First-principles data

compound & case & functional & remark & O 1s BE shift vs. mean O BE of the defect-free film [eV] \\
\hline
amorphous InGaZnO_x (In/Ga/Zn molar ratio 4/1/1) & O atom (neighbours In at 2.06 Å (which has 5 O), In at 2.08 Å (6 O), In at 2.12 Å (6 O); 2.97 Å from the defect) at an O vacancy holding one H (charge -1; as H on metal; the missing O was bonded to 3 In and 1 Zn; nearest metals Zn at 1.6 Å, In at 2.1 Å, In at 2.2 Å, In at 3.6 Å and In at 3.7 Å) & HSE06 ΔSCF on r²SCAN geometries & not checked against measurements; a learned potential made the glass; it may ionize in a larger cell; metals trap two of the electrons, and in HSE06 such forms are almost never as stable as charge +1; includes a lasting rearrangement of the glass; without the cell's charged background, about 0.2 eV higher per unit of positive charge & -0.50 \\